First-principles data

1. Ga2AlAs3 (I-4m2): PBEsol lattice constant a 4.028 Å, lattice constant c 17.02 Å, density 4.705 g/cm³, mean distance to the nearest neighbour 2.461 Å, shortest distance from Al to its first shell of neighbours 2.459 Å, longest distance from Al to its first shell of neighbours 2.459 Å
2. AuTa (P4/mmm, No. 123): PET-OMAD-S (machine-learned potential) elastic constant C44 121.8 GPa, Poisson's ratio (Hill average) 0.329, longitudinal speed of sound in a polycrystal 4.064 km/s, transverse speed of sound in a polycrystal 2.053 km/s, elastic Debye temperature 267.2 K